a-MgAl2O4, one H2O molecule, at one cell's lowest site, centred 2.18 Å from the nearest atom of the undisturbed glass, closest contact H to O 1.65 Å by r2SCAN on r2SCAN+rVV10 geometries (remark: not checked against measurements; a learned potential made the glass; bonds of the glass change; for the intact gas, which may also react with the glass) -> solution energy (from the free gas, negative if bound) -0.44 eV
an O vacancy in amorphous In-Ga-Zn oxide (In:Ga:Zn = 10:1:1) by DD-PBE0 + transition-state theory with r2SCAN prefactors (remark: a learned potential made the glass; not checked against measurements) -> standard deviation over samples of the activation energy of the defect's diffusivity (charge +2, 100 to 400 °C) 0.25 eV
Ni2Si (space group Pnma, #62), Cr dissolved, rich limits set by the pure elements or spontaneous vacancies, ignoring other compounds by RPBE on r2SCAN geometries (remark: not checked against measurements) -> equilibrium activation energy of diffusion as an interstitial, from its most stable site (Ni-rich) 4.10 eV, equilibrium activation energy of diffusion as an interstitial, from its most stable site (Si-rich) 4.40 eV
V_GaH_2 complex near the Al2O3/GaN(0001) interface, 0.8 Å into the GaN from interface 1, the Ga face, (0001), of GaN against Al2O3 by HISS (remark: one site in one model; shallow levels aren't counted; includes a wider rearrangement of the stack) -> stable charge with the Fermi level at the VBM of GaN 5 e, stable charge with the Fermi level at the CBM of GaN -1 e
β-Si3N4(0001) with 6.0 NH2 and 6.0 NH per nm², band of the wag of NH2 bonded to Hf and Si (one mode per cell) at the reacting site before the step N-Hf(NH2)(NEtMe)2* + NH3 → N-Hf(NH2)2(NEtMe)* + HNEtMe (earlier: Hf(NEtMe)4 binds at N-H and loses NEtMe as HNEtMe, then NH3 replaces the grafted group's NEtMe with NH2, releasing HNEtMe), 1.5 nm² cell by r2SCAN+rVV10 (remark: not checked against measurements) -> infrared intensity (per cell, field normal to the surface) 39 km/mol
amorphous Zn2SiO4, reaction Zn-O + H2 → Zn-H + H-O of one molecule with one Zn-O bond, at one 3.36 Å bond picked for a low transition state, with the attacked Zn bonded to 3 O, and the leaving O to 1 Si and 2 Zn at angles of 65°, 113° and 139° to the bond by r2SCAN+rVV10 (remark: a learned potential made the glass; other bonds change too; counted from a lower form of the glass) -> zero-point correction to the energy of the molecule beside the bond before it reacts (relative to the free gas and the empty glass) 0.10 eV
adlayer of Me-amd on Al/Cu-terminated θ-CuAl2(101), 1.41 nm² cell, Me-amd: N,N'-dimethylacetamidinate by RPBE//rev-vdW-DF2 (remark: not checked against measurements; the surface itself rearranges; at best metastable in rev-vdW-DF2) -> mean formation energy per adsorbate (3.6 per nm², against CH4(g), NH3(g) and H2(g)) 5.49 eV
InAlP2 (space group P-4m2), Ce on Al's site by DFT-r2SCAN -> unpaired electrons (charge +1) 0.0, unpaired electrons (charge 0) 1, local moment on the Ce atom (charge 0, in its PAW sphere) 0.95 μB
free-standing (010) slab of polar orthorhombic (Pca21) ZrO2 with 6 cation layers, polar axis c, with 2 HCl taken up on each face per 27 Å² cell by r2SCAN on r2SCAN+rVV10 geometries (remark: not checked against measurements; the bare film is only metastable) -> energy change from the bare film (per HCl taken up, negative if favorable) -1.797 eV
amorphous InGaZnO4, O atom (bonded to 3 In and 1 Zn; 3.39 Å from the defect) at an O vacancy with one H 2.7 Å away (charge -1; as H on metal; the missing O was bonded to 1 In and 2 Zn; the metals nearest to the vacant site are Zn at 1.2 Å, Zn at 1.8 Å, In at 2.3 Å, Ga at 2.9 Å and Ga at 2.9 Å) by LAK on r2SCAN geometries (remark: such values missed their lab check; a learned potential made the glass; metals trap two of the electrons, and in HSE06 such forms are almost never as stable as charge +1) -> quadrupole coupling C_Q of ¹⁷O 2.08 MHz
amorphous Ga2O3, O atom (bonded to 3 Ga; 3.78 Å from the defect) at interstitial H (charge +1; as a hydroxyl; nearest metals Ga at 2.5 Å, Ga at 2.5 Å, Ga at 2.8 Å, Ga at 2.9 Å and Ga at 3.2 Å) by DFT-r2SCAN (remark: not checked against measurements; a learned potential made the glass; includes a lasting rearrangement of the glass; without the cell's charged background, about 0.2 eV higher per unit of positive charge; with the core hole its sign may differ) -> initial-state O 1s binding-energy shift (relative to its element's mean in the defect-free film) 0.39 eV, initial-state O 1s binding-energy shift (relative to the same atom without the defect) 0.00 eV
an O vacancy with added H near the interface of amorphous HfO2 on amorphous SiO2, 2.0 Å into the amorphous HfO2 from interface 1 by DFT-HSE06 (remark: one site in one model; includes a wider rearrangement of the stack; not checked against measurements) -> binding energy (positive if bound) relative to a free H atom (charge -1 before and after) 2.75 eV, binding energy (positive if bound) relative to a free H atom (charge -2 before and after) 2.55 eV, binding energy (positive if bound) relative to a free H atom (Fermi level at the CBM of amorphous HfO2) 3.25 eV
SiC (space group P63mc, #186), Li_i at the 90° Si-core Shockley partial in the basal plane, 4H polytype, Burgers vector 1/3⟨1-100⟩, line along ⟨11-20⟩, glide plane (0001), core structure: glide set, with the double-period reconstruction, one defect per 12.3 Å of line by DFT-r2SCAN -> distance from Li to its nearest atom (at the core, charge +1) 2.01 Å, Löwdin charge of Li (at the core, charge +1) 0.78 e, distance of its best site from the core's centre (charge +1) 1.3 Å, excess Voronoi volume of its best site in the clean core (charge +1) 4.8 %
the sublimation Ca2(iPr-guan)4(s) → Ca2(iPr-guan)4(g), molecular crystal, space group P-1, 2 formula units per primitive cell, hypothetical packing copied from the Sr analogue by rev-vdW-DF2 (remark: this method missed its lab check on differences between like compounds; this functional's sublimation energies depend on the pseudopotentials) -> static sublimation energy (no vibrations) 191.9 kJ/mol, sublimation enthalpy at 298 K (estimated as the static energy minus 2RT) 186.9 kJ/mol, energy to separate the crystal into unrelaxed molecules 210.8 kJ/mol, energy change of a free molecule on relaxing from its shape in the crystal -18.9 kJ/mol
amorphous phase of In-Ga-Zn-O with 4:2:3 cation stoichiometry, H on metal at an O vacancy holding two H (charge 0) by DFT-r2SCAN (remark: such values missed their lab check, which had only other elements; a learned potential made the glass) -> size of the quadrupole coupling C_Q of ²H (mean over 12 sites) 0.060 MHz, size of the quadrupole coupling C_Q of ²H (lowest of 12 sites) 0.033 MHz, size of the quadrupole coupling C_Q of ²H (highest of 12 sites) 0.093 MHz, scatter (1σ) of the size of the quadrupole coupling C_Q of ²H (over 12 sites) 0.019 MHz
θ-Al2O3 (space group C2/m), N on O's site next to a vacancy of Al, charge -1, spin 1/2, on the Al site with 4 O at a mean 1.77 Å and the O site with 3 Al at a mean 1.79 Å, about C1 symmetry, nucleus: Al with 5 O at 1.82 to 1.97 Å and 1 N at 2.02 Å, part of the defect, 2.02 Å from the atom with the most spin by DD-PBE0 on HSE06 geometries (remark: this charge is never the stable one; the isotropic part lacks core polarization) -> isotropic ²⁷Al hyperfine coupling a -12.9 MHz, axial ²⁷Al hyperfine coupling b (A∥ = a + 2b) 1.34 MHz
amorphous oxide of In and Zn in the atomic ratio 1:2, O atom (bonded to 2 In and 2 Zn at 1.97 to 2.28 Å), defect-free, quenched sample 3 by r2SCAN with semicore states (remark: such values missed their lab check; a learned potential made the glass) -> quadrupole coupling C_Q of ¹⁷O 2.66 MHz
reaction Al(C2H5)2(hfac)* → Al(C2H5)(hfac)* + C2H5* on Al/Cu-terminated η2-CuAl(001) (axes b < c < a), hfac: hexafluoroacetylacetonate by optB88-vdW//rev-vdW-DF2 (remark: the same calculation in rev-vdW-DF2 missed its lab check) -> activation barrier from the adsorbed reactant 0.60 eV, energy of the transition state relative to the gas-phase reactant -2.56 eV
zincblende InSb (space group F-43m, #216), gold on the indium site by r2SCAN+rVV10 with HSE06 band edges (remark: an unsure finite-size correction; spin-orbit coupling matters here, and is left out; less sure for a partly filled d or f shell; a charge may not be stable; this method missed its lab check) -> transition level above valence band (-1/-2) 0.36 eV, transition level below conduction band (-1/-2) 0.00 eV; vs experiment: InSb (F-43m): defect level above the valence band = 0.066 eV (for Au, double acceptor, deeper level), defect level above the valence band = 0.066 eV (for Au, acceptor, second level, photoconductivity)
w-AlN, gold on the aluminum site, net spin 3 μB at charge +1 and 2 μB at charge 0 by HISS (remark: such values missed their lab check) -> relaxation energy (charge +1, from the geometry of charge 0) 0.58 eV, Huang Rhys factor (charge +1, from the geometry of charge 0) 17, effective phonon energy (charge +1, along the +1/0 configuration coordinate) 25 meV, relaxation energy (charge 0, from the geometry of charge +1) 0.56 eV, Huang Rhys factor (charge 0, from the geometry of charge +1) 16, effective phonon energy (charge 0, along the +1/0 configuration coordinate) 25 meV
H-terminated Si(111) (initially one H per surface Si) with 2.6 H atoms per nm² replaced by I, recoil ejection of I from the surface, kick along the outward normal to the I atom, which has 1 I-Si bond to the surface and is outermost, 1.15 nm² cell at 0 K by DFT-r2SCAN -> length of its I-Si bond to the surface (before the kick) 2.48 Å, Bader charge of the kicked I (before the kick) -0.52 e
gaseous TaCl5(C2H4), name: pentachloro(ethylene)tantalum by binary-encounter-Bethe (BEB) theory on G0W0 levels//ωB97X-D3(BJ) (remark: not checked against measurements) -> peak total electron-impact ionization cross section 27.1 Å², electron energy at the peak of the ionization cross section 69 eV
individual Cu adatom at the Ag(111) B-step with triangular microfacets by RPBE (remark: the same calculation in r2SCAN+rVV10 missed its lab check on barriers) -> hopping barrier on the upper terrace 0.070 eV, hopping barrier along the step's foot 0.240 eV, barrier for descending the step by a hop, from its upper edge 0.315 eV, Ehrlich-Schwoebel barrier by a hop (descent saddle less terrace saddle) 0.225 eV, barrier for descending the step by exchange, from its upper edge 0.123 eV, Ehrlich-Schwoebel barrier by exchange (descent saddle less terrace saddle) 0.033 eV
RuAl (space group Pm-3m, #221), pair of substitutional copper atoms on the Ru sublattice, CsCl type structure, 108-site supercell, 4.21 Å apart, on lattice sites 4.22 Å apart, sharing 4 host neighbours by DFT-r2SCAN (remark: not checked against measurements) -> binding energy (positive if they attract) -0.011 eV